## NaCaFe2Cl8 in No. 2
r²SCAN+U+rVV10 results
theoretical bandgap: 0.11 eV

## CaAl2SiO6 in No. 15
r2SCAN meta-GGA results
m_e* (16° from c*): 0.50 mₑ
electron effective mass perpendicular to that direction: 0.48 mₑ

## CaGa2Al in No. 63
r2SCAN meta-GGA results
gallium 4s occupation number per atom: 1.2
barycentre of the filled part of the Ga 4s band referenced to the Fermi energy: -6.38 eV
gallium 4p occupation number per atom: 2.4
barycentre of the filled part of the Ga 4p band referenced to the Fermi energy: -3.18 eV
aluminum 3p occupation number per atom: 2.2
barycentre of the filled part of the Al 3p band referenced to the Fermi energy: -3.65 eV

## PbBr3 in No. 12
r²SCAN+rVV10 shifted to the HSE06 gap results
n (λ = 589 nm, E at 58° to c): 2.09
RI at 589 nm (along b): 2.21
principal refractive index at 589 nm (32° from a): 3.42

## KSrVO4 in P212121
r2SCAN meta-GGA results
Bader partial charge averaged over K sites: 0.85 e
Bader partial charge averaged over Sr sites: 1.66 e
Bader partial charge averaged over V sites: 2.21 e
Bader partial charge averaged over O sites: -1.18 e

## Zr2AgGa in Fm-3m
r2SCAN meta-GGA results
unscreened free-carrier plasma energy ħω_p: 1.61 eV
lowest plasmon frequency: 14.03 eV
α_s (opaque sample): 46 %
light transmittance τ_v of a 10 nm layer: 24 %
mean interband ε″ (800–2500 nm): 35

## Rb3BiPu2Se6 in C2/m
r²SCAN+rVV10 results
electron density-of-states effective mass: 18 mₑ
effective density of states for electrons at T = 300 K: 1.8e+21 cm⁻³
energy difference from the first conduction band to the next with the same spin: 0.00 eV
valence-band density-of-states effective mass: 19 mₑ
hole effective density of states (Nv) at 300 K: 2.1e+21 cm⁻³
energy offset ΔE to the next same-spin valence band: 0.00 eV

## C8H4ClN2OTl in No. 14
r²SCAN+rVV10 shifted to the HSE06 gap results
E_onset (direct absorption, α = 1/μm): 3.58 eV
theoretical absorption onset energy minus bandgap: 0.03 eV
E_onset (direct absorption, α = 10/μm): 3.69 eV
coefficient of direct absorption for 589 nm light: 0.00 per μm
limiting efficiency of a 0.5-micrometre-thick solar cell based on the direct absorption spectrum: 1.0 %

## Ca2PbHgCl8 in No. 10
r²SCAN+rVV10 results
calcium electric field gradient (V_zz): -0.90 ×10²¹ V/m²
Ca-site field-gradient asymmetry parameter: 0.66
size of the Ca NMR quadrupolar coupling C_Q: 0.891 MHz
frequency of the uppermost Ca NQR line: 0.182 MHz
lead electric field gradient (V_zz): 6.26 ×10²¹ V/m²
Pb-site field-gradient asymmetry parameter: 0.98

## BaAgAl2 in No. 166
r2SCAN meta-GGA results
resistivity–mean free path product along the worst axis: 34.3 ×10⁻¹⁶ Ω m²
transport spin polarization: -9 %

## PuH2Cl8 in No. 2
r²SCAN+rVV10 results
m(Pu): 2.76 Bohr magnetons

## NiAu2GaO4 in No. 164
r²SCAN+U results
atomic volume: 11.8 A^3/atom